Simulation summary

Formula, Symmetry, Case, Method, Result
Mg2SnZn2Te5, Imm2, -, LDA, formation energy per atom -0.43 eV atom⁻¹
MgScB4, Pmmm, "SL with (m, n) = (1, 1)", r2SCAN+D3(BJ), DOS within ~0.4 eV of EF 0.182 states/eV per atom; unscreened plasma energy averaged over polarisation directions 4.833 eV; direction-averaged ρλ 15.02 10⁻¹⁶ Ω m²
Y2Ag2Se3S, Cm, pressurized to 2 GPa, r2SCAN, static k value 13.1
IBr, P21/c, pressurized to 4 GPa, DD-r2SCANH, calculated electronic band gap 1.62 eV
SiHF3, Cmc21, pressurized to 4.5 GPa, rVV10, lowest zone-centre optic mode frequency (negative when imaginary) 77.39 cm-1
CaLa2InS, P4/mmm, -, PBEsol, formation energy per atom -0.95 eV atom⁻¹
CsRb7Te4, Pm, -, r2SCAN, electron effective mass m* 0.28 m_0
RbAgTiF6, P312, -, SevenNet-l3i5+D3(BJ) (machine-learned potential), average volume per atom 18.8 Å^3/atom